Q: What does r2SCAN give for MgGa$_{2}$ in P6/mmm?
A: The formation energy from the elements is -0.09 eV atom⁻¹.
Experimentally, MgGa2 (phase not stated) has a formation enthalpy of -27.72 kJ/mol (derived from measured fusion and liquid mixing enthalpies, fusion and mixing calorimetry).

Q: What does r2SCAN give for Gd$_{2}$Mg$_{7}$Ru in P4/mmm?
A: The formation energy from the elements is -0.09 eV atom⁻¹.

Q: What does r2SCAN+rVV10 give for NaSrSb in F$\bar{4}$3m?
A: The formation energy from the elements is -0.96 eV atom⁻¹.

Q: What does r2SCAN give for Ni$_{2}$BeH in P$\bar{4}$m2?
A: The formation energy from the elements is -0.21 eV atom⁻¹.

Q: What does r2SCAN+rVV10 give for Sn2(BF4)F3 in Cc?
A: The formation energy from the elements is -2.71 eV atom⁻¹.

Q: What does r2SCAN give for Sr$_{2}$CaNpN$_{4}$ in Fmm2?
A: The formation energy from the elements is -1.23 eV atom⁻¹.

Task: estimate the r2SCAN result for Mg$_{2}$ZnN$_{2}$ in P3m1.
Answer: formation energy from the elements -0.59 eV atom⁻¹

Q: What does r2SCAN+U give for Cu$_{2}$Mg$_{3}$Co$_{5}$O$_{10}$ in P$\bar{1}$?
A: The formation energy from the elements is -1.66 eV atom⁻¹.

Q: What does PBE give for ReIr$_{3}$ in P6$_{3}$/mmc?
A: The formation energy from the elements is -0.14 eV atom⁻¹.

Task: estimate the r2SCAN result for LiNdS2 in P4/mmm.
Answer: formation energy from the elements -1.99 eV atom⁻¹

Q: What does HSE06+D3 give for Tl$_{2}$Hg$_{3}$Se$_{3}$S in Cc?
A: The formation energy from the elements is -0.32 eV atom⁻¹.

Q: What does r2SCAN+U give for MnCrO$_{4}$ (manganese chromate) in I4$_{1}$md?
A: The formation energy from the elements is -1.94 eV atom⁻¹.